Simulation summary

NiSi in Pnma, no. 62, random distribution of S on the Si sublattice, 6.2 defects per 100 lattice sites, i.e. 12% of the Si sublattice, static lattice, directionally averaged
functional: PBEsol + Kubo-Greenwood
residual (zero-temperature) resistivity: 71.6 micro-ohm cm
residual resistivity per unit defect concentration: 11 μΩ cm per % of sites